DFT results

## GdOF (space group R-3m)
r2SCAN results
volume: 13.8 Å³/atom